| compound | symmetry | system | theory | shear modulus [GPa] | Young's modulus [GPa] |
|---|---|---|---|---|---|
| Ga6GeAs4Se5 | Imm2 | - | r²SCAN | 32 | 79 |
| CaAg3 | P63/mmc | - | r²SCAN | 10 | 27 |
| TlSbO2 | Cc | - | r²SCAN | 6 | 16 |
| Ba11AlAs9 | Iba2 | - | r2SCAN+rVV10 | 21 | 51 |
| MgCdInAsSe2 | P63mc | - | r²SCAN | 20 | 53 |
| Fe2P-type dipalladium silicide | - | - | r²SCAN | 54 | 147 |
| weberite lead pyroantimonate | Ima2 | - | GGA-PBEsol | 68 | 172 |
| Cu2MgTiO4 | P2/m | - | r²SCAN | 57 | 153 |
| LiCuIn2Te4 | I-42m | - | r2SCAN+rVV10 | 16 | 43 |
| CsTi6Ge2Si4Te6 | Fmmm | - | r²SCAN | 23 | 56 |
| Pb3MgSe2S2 | I4/mmm | - | r2SCAN+rVV10 | 30 | 77 |
| gallium sesquitelluride | I-42d | - | r2SCAN+rVV10 | 21 | 53 |
| CoNi4Zn2Si8 | C2/m | non-spin-polarized | r²SCAN | 50.8 | 138 |
| Ni3GaGe2 | P6/mmm | - | GGA-PBEsol | 71 | 185 |
| ZnIn2GeN4 | I-4 | - | r2SCAN+rVV10 | 73 | 191 |
| YNbN2 | R3m | - | r²SCAN | 150 | 371 |
| Zn3Ni13O16 | Im-3m | - | r2SCAN+U | 102 | 262 |
| Li4RuSi | P4/nmm | - | r²SCAN | 35 | 81 |
| Cu2AlO3 | Pmmn | - | r2SCAN+U+rVV10 | 53 | 139 |
| ThOs4As10P2 | C2/m | - | GGA-PBEsol | 103 | 254 |
| NaPt2Be2 | I4/mmm | - | LDA | 39 | 97 |
| La4Ni5Cu2 | P2/m | - | r²SCAN | 22 | 61 |
| Au2CdP8 | P21/c | - | r²SCAN | 35 | 91 |
| SnBiPS | Pmn21 | - | r2SCAN+rVV10 | 15 | 39 |